Q: What does WC give for the (100) surface of CdZn2O3 (I-4m2) (6.6 Å film)?
A: The electron affinity is 4.4 eV.